DFT results

GeMo₂SnTe₆ (space group R3), biaxial ε_∥ = -1.5%, (0001) plane; DFT (LDA); density of states within about 0.2 eV of the Fermi level: 1.345 states/eV per atom; largest spin moment on one atom: 0.000 μB
Pb₅C₄Ge (space group R3m); PET-MAD-S 1.6 (machine-learned potential); shear modulus (Hill average): 30.47 GPa; Young's modulus (Hill average): 79.45 GPa; elastic constant C11: 116.5 GPa; elastic constant C12: 42.28 GPa; elastic constant C13: 42.37 GPa; elastic constant C33: 120.9 GPa
ordered RuGe₀.₇₅Si₀.₂₅ (space group R3); DFT-PBEsol; energy of formation: -0.4 eV per atom
HfSiCSn (space group P3m1), keeping the GeSiCSn lattice; DFT-PBEsol; mean distance to the nearest neighbour: 2.138 Å; mean distance from the Hf site to its 4 nearest neighbours: 2.302 Å
BiSb₃Se₃Te₃ (space group R3m), uniaxial [100] strain of +0.8%; PBE+D3; energy relative to the unstrained cell: 0.398 meV/atom; uniaxial stress, positive in tension: 0.510 GPa
Au2GaAl3 (space group Pmmm), at 3 GPa; DFT-PBE; lattice constant a: 3.651 Å; lattice constant b: 3.969 Å; lattice constant c: 7.745 Å; density: 8.057 g/cm³; mean distance to the nearest neighbour: 2.671 Å
TaWMoN₃ (space group R3), biaxial ε_∥ = -1.5%, (0001) plane; DFT (r2SCAN) (remark: without LO-TO splitting); top optical phonon: 580 cm⁻¹
NaAuClI (space group Pmm2); DFT-PBE; calculated smallest direct gap: 1.288 eV
RhCo (space group P-6m2); DFT-PBE; net moment: 1.2 μB per atom
MgZnO2 (space group P4/mmm); DFT-PBEsol; mean electronic relative permittivity: 4.223
Co₂GeSi₂ (space group I4/mmm); MACE-MPA-0 (machine-learned potential) (remark: without LO-TO splitting); top optical phonon: 406 cm⁻¹
C (space group Fd-3m); PBE+D4; static permittivity: 6 [lab value: static permittivity = 5.7 (diamond, CVD)]
InBN₂ (space group P3m1); DFT-PBEsol (remark: doubtful); mean electronic relative permittivity: 7.931
InAlPBi (space group R3m); DFT-PBEsol; lattice constant a: 4.322 Å; lattice constant c: 21.09 Å; density: 5.575 g/cm³; mean distance to the nearest neighbour: 2.506 Å; shortest distance from P to its first shell of neighbours: 2.360 Å; longest distance from P to its first shell of neighbours: 2.613 Å
MnFe₂Pd₄Ni₅ (space group Pmm2), biaxial ε_∥ = -1.2%, (100) plane; DFT-PBEsol; volume: 12 Å³ per atom
Pd₃Li₃Al₂ (space group Pmm2); DFT-PBE; volume: 14 Å³ per atom